Calculated properties

Calculations on an O vacancy neighboring a Ti atom occupying a Mg lattice site in MgO (magnesium oxide) in No. 225 (charge +1, spin 1/2, about C2v symmetry, nucleus: O with 5 Mg at 2.11 to 2.12 Å and 1 Ti at 2.13 Å, 2.13 Å from the atom with the most spin) with HSE06 yield a ¹⁷O principal hyperfine coupling constant (smallest in magnitude) of 0.39 MHz, a ¹⁷O HFC principal value A_ii (second largest in magnitude) of 1.71 MHz, a largest-magnitude principal value of the ¹⁷O hyperfine tensor of -7.97 MHz and a core-polarisation term of the isotropic ¹⁷O HFCC of 1.58 MHz.

With DD-r2SCAN, we obtain for Ge on Si's site next to a vacancy of O in α-quartz SiO2 in P3221 (in its lowest form at each charge) (remark: not checked against measurements) a lowest eigenvalue of the elastic dipole tensor in charge state 0 (positive for lattice expansion) of -8.7 eV, a middle principal value of the elastic dipole tensor P_ij at q = 0 (positive = expands the crystal) of 1.2 eV and a P_1 in the 0 charge state (elastic dipole principal values ordered P_1 ≥ P_2 ≥ P_3, positive for dilatation of the crystal) of 2.6 eV.

Calculations on an O atom (bonded to 3 In and 2 Zn at 2.06 to 2.51 Å) in a-In–Ga–Zn–O with cation ratio In:Ga:Zn = 3:2:1 (sample 6, generated by quenching, no defect introduced) with r²SCAN (remark: such values missed their lab check; a learned potential made the glass; the sign means little, as η is near 1) yield a ¹⁷O QCC (C_Q) of -1.28 MHz and a η_Q of 0.93.

With RPBE on r2SCAN geometries, we obtain for the recoil ejection of Al from the surface of initially bare Al(110), then modified (added Br: 6.7 per nm²) (kick along the outward normal to the Al atom, which has 7 Al-Al and 2 Al-Br bonds to the surface and lies 2.24 Å below the highest atom, 0.90 nm² cell at 0 K) (remark: the same calculation in r2SCAN missed its lab check on differences between elements' cohesive energies) a rigid dissociation energy for loss of neutral Al (no atoms relaxed) of 3.55 eV.

With r²SCAN, we obtain for H_i in the interfacial region of Si3N4 on Si(001) (1.5 Å deep into amorphous Si3N4 (interface 2), Q = +1 bonded to 1 N, Q = -1 bonded to 1 Si, Fermi level at the Si valence band maximum, with respect to H2 molecules) (remark: one site in one model; the H stays a proton, with its electrons on the stack's own atoms; not checked against measurements) an E_form(q = 0) of 0.73 eV.

With optB86b-vdW on r2SCAN geometries, we obtain for Ni diffusing by the vacancy mechanism in NbSi2 (niobium disilicide) in No. 180 (Nb-site substitutional–vacancy pair, vacancy also on the Nb site) (remark: the same calculation in r2SCAN missed its lab check; an upper bound) an extrinsic diffusion activation energy (fixed vacancy concentration) of 4.23 eV.

With PBEsol on rescaled r2SCAN geometries, we obtain for He bound to the Ti vacancy in Ti5Si3 (pentatitanium trisilicide) in No. 193 (most stable of the nonequivalent Ti vacancy sites) (remark: not checked against measurements) a log10 of the vacancy concentration per host atom required to trap 50% of the He at 100 °C of -11.3, a log10 of the vacancy concentration per host atom required to trap 50% of the He at 400 °C of -6.6 and a log10 of the vacancy concentration per host atom required to trap 50% of the He at 800 °C of -4.4.

With HSE06 on r2SCAN geometries, we obtain for a Ga atom (with a share of the trapped electrons; neighbours O at 1.87, 1.95 and 2.01 Å; nearest metal Zn at 2.49 Å; 1.68 Å from the defect) at an O vacancy (charge 0; the missing O was bonded to 2 Ga and 1 Zn; nearest metals Zn at 1.6 Å, Ga at 1.7 Å, Ga at 2.4 Å, Ga at 3.1 Å and Ga at 3.2 Å) in gallium zinc oxide (amorphous, 2 Ga per 1 Zn) (remark: such values missed their lab check; a learned potential made the glass) a ⁷¹Ga quadrupolar coupling constant C_Q of -32.6 MHz and a η_Q of 0.53.

With HSE06, we obtain for Sb interstitial migration in 3C-gallium phosphide (path: the lowest for long-range travel, charge -1) (remark: a rival form or path lies close; not checked against measurements) a migration volume (positive if pressure raises the barrier) of -2.4 Å³, a dE_m/dε for in-plane biaxial strain, (001) plane (ε > 0 in tension, min. over orientations) of -44 meV/%, a highest slope of migration energy vs. tensile biaxial strain in the (001) plane among hop orientations of 133 meV/%, a min. dE_m/dε over orientations (uniaxial stress ∥ [110], tensile ε > 0) of -22 meV/% and a max. dE_m/dε over orientations (uniaxial stress ∥ [110], tensile ε > 0) of 141 meV/%.

Calculations on a Ga atom (bonded to 6 O; 3.88 Å from the defect) at an O vacancy holding two H (charge 0; as two H on metals; the missing O was bonded to 4 In; nearest metals In at 2.2 Å, In at 2.2 Å, In at 2.2 Å, In at 2.4 Å and In at 3.7 Å) in indium gallium oxide (amorphous, 3 In per 1 Ga) with LAK on r2SCAN geometries (remark: such values missed their lab check; a learned potential made the glass) yield a ⁷¹Ga quadrupolar coupling constant C_Q of 13.3 MHz.

Calculations on an O atom (bonded to H and C, and to Ti of the surface; donating an H bond to F) of intact adsorbed iPrOH on anatase TiO2(101) fluorinated to 5.2 terminal and 5.2 bridging F per nm² (adsorption density 0.86 nm⁻²) with HSE06 ΔSCF on r2SCAN+rVV10 geometries (remark: its lab check passed, but had no case like this) yield an E_B(O 1s) (adsorbate-free surface E_vac = 0, calibrated to one experimental line) of 539.55 eV and a XPS chemical shift of O 1s from the substrate component of 2.02 eV.

Calculations on the gas-phase oxidative addition Rh(MeCp) + GeH4 → RhH(GeH3)(MeCp) with ωB97M-V on a saddle from the learned potential OrbMol-v2 (remark: not checked against measurements; DFT didn't confirm this saddle) yield a transition-state electronic energy relative to the separated reactants, triplet path, step 2 of 2 of -95.8 kJ/mol.

With PBEsol ΔSCF on r2SCAN+rVV10 geometries, we obtain for a C atom (in C4F3; bonded to F and 2 C) of reacted hexafluorobutadiene (split into 3 × F (on Al) and C4F3 (on Al and N)) on bare AlN(10-10) (coverage 1.08 per nm²) (remark: not checked against measurements; other products may be lower) a core-level shift of C 1s relative to C bonded to 2 C and F in gaseous C4F6 of -2.81 eV.

With PBEsol on r2SCAN+rVV10 geometries, we obtain for an orthorhombic (Pca2_1) Hf0.5Zr0.5O2(111) ferroelectric capacitor with Ru(0001) electrodes at zero bias (6-cation-plane ordered-alloy film, hcp Ru electrodes strained to the film's in-plane lattice, abrupt monodomain model, P referenced to cubic fluorite, top electrode's interfacial plane replaced by Pt, polarization directed away from the top interface) (remark: the same calculation in HSE06 missed its lab check) an electron Schottky barrier height with polarization pointing away from the interface of 2.04 eV, an electron injection barrier at the electrode to which the polarization points of 1.77 eV, a Φ_p (P pointing away from the interface) of 1.98 eV and a hole Schottky barrier height with polarization pointing toward the interface of 2.25 eV.

With r2SCAN+rVV10, we obtain for polar orthorhombic (Pca21) ZrO2 with S on 6.25% of the anion sites (polar–spacer layer exchange pathway, uniform ferroelectric switching in a Zr32O60S4 supercell at zero stress) a mean distance moved by the anions relative to the cations of 0.599 Å and an effective anion charge averaged over the switching path of -1.96 e.

Calculations on a surface O atom (bonded to H and Al, and to B of the adsorbate; accepting an H bond from O; 0.1 Å below the adsorbate-free surface's top heavy atom; one of 2 alike) beside reacted BCl3 (split into BCl2 (on O) and Cl (on Al)) on hydroxylated α-Al2O3(0001) surface with 5.1 terminal and 5.1 bridging OH groups per nm² (adsorption density 0.73 nm⁻²) with PBEsol ΔSCF on r2SCAN+rVV10 geometries (remark: its lab check passed, but had no case like this; other products may be lower) yield an E_B(O 1s) (adsorbate-free surface E_vac = 0, calibrated to one experimental line) of 538.89 eV and a XPS chemical shift of O 1s from the substrate component of 2.38 eV.